DFT results

| formula | symmetry | method | maximum sphere-projected spin moment [μB] | mean spin splitting ⟨ΔE_s⟩ of the filled bands (topmost 1 eV) [eV] | splitting between spin-up and spin-down bands averaged over the bottom 1 eV of empty states [eV] | stabilization energy of the best altermagnetic state over the best competing magnetic state [meV per magnetic atom] |
|---|---|---|---|---|---|---|
| ZnMnSiO4 | Cmcm | r2SCAN+U | 4.27 | 0.006 | 0.001 | 0.3 |